Computed values

Q: What does r2SCAN+rVV10//rev-vdW-DF2 give for the elementary reaction Ta(CH3C(CH2)CH3)(CH3)3Cl* → Ta(CH3)3Cl* + CH3C(CH2)CH3* on the Al termination of Al3Ta(110) (remark: this method puts whole depositions too far uphill)?
A: The reaction energy E_rxn, non-interacting separate adsorbates is -1.17 eV.

Q: What does optB88-vdW//rev-vdW-DF2 give for the reaction Mo((CH3)3CN)2(N(CH3)2)N* + H* → Mo((CH3)3CN)2N* + HN(CH3)2* on Mo/N-terminated β-Mo2N(001) (remark: this method puts whole depositions too far uphill; the program warned about an electronic state)?
A: The reaction energy E_rxn, non-interacting separate adsorbates is 0.48 eV.

Task: estimate the transition-state theory on HSE06-D3(BJ)//r2SCAN+rVV10 result for the reaction O-H* + Mo(NtBu)2(NMe2)2 → O-Mo(NtBu)2(NMe2)* + HNMe2 (Mo(NtBu)2(NMe2)2 = bis(tert-butylimido)bis(dimethylamido)molybdenum) on amorphous TiO2 with 4.1 OH/nm² (in-plane cell area 1.46 nm², pressure of the gas 10 Pa) (remark: r2SCAN+rVV10 missed its lab check on sticking probabilities; a lower path may exist; one patch of a glass that a learned potential made; with estimated vibrations).
Answer: activation energy of the reaction from the adsorbed state, from the local Arrhenius slope at 250 °C 0.11 eV, common logarithm of the forward reaction rate coefficient (per second, from the adsorbed state) at 250 °C 12.8, log10 of the reverse rate constant in s⁻¹ at 250 °C 4.8 and log10 of the probability of reaction per gas-surface collision at 250 °C -0.1

Q: What does RPBE on rescaled PBEsol geometries give for the A step (close-packed, with a square microfacet) on the (111) surface of NiSi2 (fluorite structure, unreconstructed, terrace ending in a whole Si-Ni-Si layer, one layer high, from the vicinal (335) surface with terraces 12.1 Å wide, second lowest-energy edge termination in PBEsol at midway chemical potentials, whose least coordinated atom is Si with 5 neighbours, with 1 more Si atom per period than the crystal and its terraces would have) (remark: the same calculation in r2SCAN+rVV10 missed its lab check)?
A: The step-edge formation energy per repeat (Δμ at the centre of the window between the elemental limits) is 894 meV, the step formation energy β per unit length (chemical potentials halfway between the elemental limits) is 230.9 meV/Å, the step formation energy per period in the Ni-rich limit (μ_Ni of pure Ni) is 1128 meV and the step formation energy per period in the Si-rich limit (μ_Si of pure Si) is 660 meV.

Task: estimate the ωB97M-V//r2SCAN+rVV10 with a CCSD(T) cluster correction result for the etch step (*O)2SiF2 + HF(g) → (*O)SiF3 + *OH (HF breaking the Si-O back bond; once the site has reacted with 1 HF) on amorphous SiO2 with an OH coverage of 4.1 nm⁻² (Si site, starting bonds (Å): F 1.57, F 1.57, O 1.61, O 1.61, cell 1.45 nm²) (remark: not checked against measurements; one patch of a glass that a learned potential made; one site of one small amorphous model; the surface is metastable, as it has a lower form).
Answer: pre-reaction adsorption energy, negative for a bound state -0.65 eV and reaction energy relative to the separated reactants -0.51 eV

Task: estimate the harmonic transition-state theory on rev-vdW-DF2 result for the reaction chd* → cyclo[CH2CHCHCHCHCH]* + H* on Rh(211) (chd: 1,3-cyclohexadiene) (remark: this method missed its lab check on barriers).
Answer: log10 k_fwd (s⁻¹) at 200 °C 9.5, log10 k_fwd (s⁻¹) at 300 °C 10.1, log10 k_fwd (s⁻¹) at 400 °C 10.5, log10 of the reverse rate constant in s⁻¹ at 300 °C, per site at unit coverages 6.4 and log₁₀ of the surface reaction probability per collision from the gas phase at 300 °C 0.0

Task: estimate the r2SCAN-D4//PBE0-D3(BJ) result for the gas-phase reaction ReF → Re + F (remark: a ground state's spin is unsure).
Answer: DH_298 (bond dissociation enthalpy) 430.8 kJ/mol

Q: What does r²SCAN give for oxygen incorporated interstitially at the coincidence phase boundary between (001)-oriented TiSi2 in the C54 structure and Ti-terminated, (111)-oriented TiN (most stable interstitial site, one solute atom per 1.38 nm², matched at 7:19 surface cells, rotated by 4.2°, TiN strained by -3.1% and -3.6%, with a the shortest axis and c the longest) (remark: not checked against measurements; an idealized interface, with no sites tried inside the TiN; may not be fully relaxed; the host has moments that may be an artifact; the interface was relaxed in a higher electronic state)?
A: The segregation energy from the TiSi2 lattice interior, interstitial reference site (negative = stable segregation) is -2.77 eV.

Q: What does ωB97M-V/SMD//B3LYP-D4 give for the wet-etch step in which aqueous F⁻ breaks the Sn-O bond of the SnO2 cluster model Sn(OH)3-OSn(OH)3 (no further explicit waters, etchant at 1 mol/L, a path on which the metal first binds the new group) (remark: this method missed its lab check; includes the metal's uptake of water; the metal may hold too few waters; with so few waters the separated reactants lie too high, so the etchant seems too reactive; forms with a further bridge, which can be much lower, were left out)?
A: The relative Gibbs energy of the pre-reactive complex (25 °C, separated reactants as zero) is -47.6 kJ/mol, the Gibbs energy with respect to the infinitely separated reactants of the intermediate with the bond intact and a new group other than water coordinated to the metal at 25 °C is -116.6 kJ/mol, the relative free energy of TS2 at 25 °C (Sn-O cleavage, separated reactants taken as zero) is -5.5 kJ/mol and the ΔGPC relative to isolated reactants (T = 25 °C) is -15.1 kJ/mol.

Task: estimate the rev-vdW-DF2 result for the TS geometry for migration of atomic hydrogen into the CoSi2(110) surface terminated by both Co and Si (θ_H = 1.2 atoms/nm², between the lowest energy minima in the depth ranges 0–2.15 Å and 2.15–4.3 Å).
Answer: height h of H above the top atoms of the bare surface -2.45 Å, shortest H–Co distance 1.58 Å, shortest H–Si distance 1.72 Å and q_Bader(H) -0.47 e

Q: What does ωB97X-D3(BJ) give for gaseous In(OH)⁺ (doublet, cation of: hydroxoindium)?
A: The In Hirshfeld charge is 1.04 e, the hydroxo ligand Hirshfeld charge q(OH) is -0.05 e, the unpaired spin population on indium from Hirshfeld analysis is 0.59 and the sum of Hirshfeld spin populations on O and H of the hydroxo ligand is 0.41.

Q: What does r²SCAN give for an O atom (bonded to 1 In, 2 Ga and 1 Zn; 2.67 Å from the defect) at an O vacancy holding two H (charge 0; as two H on metals; the missing O was bonded to 2 In and 1 Ga; nearest metals In at 1.8 Å, Ga at 2.1 Å, In at 2.4 Å, Ga at 3.1 Å and Zn at 3.4 Å) in amorphous 3:1:2 indium-gallium-zinc oxide (remark: such values missed their lab check; a learned potential made the glass; includes a lasting rearrangement of the glass; the sign means little, as η is near 1)?
A: The ¹⁷O QCC (C_Q) is -2.39 MHz and the ηQ is 0.93.

Q: What does HSE06 on r2SCAN geometries give for an O atom (bonded to 1 In and 3 Zn; 3.11 Å from the defect) at an O vacancy holding one H (charge -1; as H on metal; the missing O was bonded to 4 Zn; nearest metals Zn at 1.9 Å, Zn at 2.1 Å, Zn at 2.1 Å, Zn at 2.8 Å and Zn at 3.0 Å) in amorphous In-Ga-Zn oxide (In:Ga:Zn = 1:1:4) (remark: such values missed their lab check; a learned potential made the glass; it may ionize in a larger cell; metals trap two of the electrons, and in HSE06 such forms are almost never as stable as charge +1; the sign means little, as η is near 1)?
A: The ¹⁷O QCC (C_Q) is 1.95 MHz.

Q: What does PBE0-D3(BJ)//ωB97X-D3(BJ) give for the process Si2H5Cl(g) + e⁻ → Si2H5(g) + Cl⁺(g) + 2e⁻ (parent molecule: chlorodisilane) (remark: not checked against measurements)?
A: The thermodynamic threshold energy at 0 K is 17.40 eV.

Q: What does PBEsol give for the band of the antisymmetric deformation of CH3 bonded to three Ru (the higher in wavenumber of 2 such; one mode per cell) at the reacting site before the step Me* + H* → CH4 (earlier: CH4 dissociates at a bond to H) on pristine Ru(0001) (cell area 1.0 nm²) (remark: not checked against measurements)?
A: The absolute IR intensity A per cell (E-field perpendicular to the surface) is 0.0 km/mol.

Q: What does HSE06-D3(BJ)//r2SCAN+rVV10 with a ωB97M-V cluster correction give for the reaction N-SiH2I* + NH2 → N-SiH2(NH2)* + I (ligand's substitution by a radical; following N-H* + SiH2I2 → N-SiH2I* + HI; the grafted Si is bonded to one NH of the surface) on NH2/NH-terminated β-Si3N4(0001) (6.0 and 6.0 nm⁻², respectively) (1.50 nm² supercell) (remark: not checked against measurements)?
A: The adsorption energy prior to reaction (negative values indicate binding) is -0.12 eV and the final-state energy with the by-product desorbed, referenced to the isolated reactants is -1.10 eV.